{"formula": "the reaction RhCl(CO)2* + O* → RhCl(CO)* + CO2* on Rh(111)", "xc": "r2SCAN+rVV10//rev-vdW-DF2", "remark": "the same calculation in rev-vdW-DF2 missed its lab check; the saddle is only one stage's, and another may be higher; a lower path, on which other bonds change too, may exist; DFT didn't follow the whole path; the slab's lower magnetic state isn't used", "activation energy relative to the separately adsorbed reactants [eV]": 1.86}
{"formula": "CH* + O* → OH* + C* on the Mo(111) surface", "xc": "rev-vdW-DF2", "remark": "this method missed its lab check", "activation energy relative to the separately adsorbed reactants [eV]": 0.87}